At the DFT (r2SCAN) level, InIrF6 [R-3] shows a volume of 13 Å³ per atom.